- YAgAu4 [P6/mmm]: DFT-r2SCAN DOS(E_F) (with SOC) 0.38 per eV per atom
- CaAu11In [C2/m]: DFT-r2SCAN DOS(E_F) (with SOC) 0.29 per eV per atom
- Zn15Au2La2 [R-3m, rhombohedral]: DFT-r2SCAN DOS(E_F) (with SOC) 0.34 per eV per atom
- Au5Rh2Ba12 [C2/m, monoclinic]: DFT-r2SCAN DOS(E_F) (with SOC) 0.63 per eV per atom
- Ta2FeSe6 [C2/m, monoclinic]: r2SCAN+rVV10 DOS(E_F) (with SOC) 0.17 per eV per atom
- Mo4V3Ta [Pmmm, orthorhombic]: DFT-r2SCAN DOS(E_F) (with SOC) 0.64 per eV per atom
- NbIr [P4/mmm]: DFT-r2SCAN DOS(E_F) (with SOC) 0.77 per eV per atom, atomization energy per atom with SOC 6.95 eV atom⁻¹
- V4Rh4Pt5 [I4/m]: DFT-r2SCAN DOS(E_F) (with SOC) 0.74 per eV per atom, atomization energy per atom with SOC 5.49 eV atom⁻¹
- Al2Hf3 [P4_2/mnm, tetragonal]: DFT-r2SCAN DOS(E_F) (with SOC) 0.92 per eV per atom, atomization energy per atom with SOC 5.43 eV atom⁻¹
- Ga2Cd3HgY3 [P-62m, hexagonal]: DFT-r2SCAN DOS(E_F) (with SOC) 0.30 per eV per atom
- Ni6PdPt5 [Immm]: DFT-r2SCAN DOS(E_F) (with SOC) 1.09 per eV per atom
- Sn2PdSrGe [I4mm, tetragonal]: DFT-r2SCAN DOS(E_F) (with SOC) 0.30 per eV per atom
- SnIn2Ir [Cmcm, orthorhombic]: DFT-r2SCAN DOS(E_F) (with SOC) 0.35 per eV per atom
- Mn2TlO4 [C2/c, monoclinic]: r2SCAN+U DOS(E_F) (with SOC) 0.14 per eV per atom
- CsAuPb2 [Cmcm]: DFT-r2SCAN DOS(E_F) (with SOC) 0.29 per eV per atom
- RhRuTiHf [P4mm, tetragonal]: DFT-r2SCAN DOS(E_F) (with SOC) 0.67 per eV per atom, atomization energy per atom with SOC 6.33 eV atom⁻¹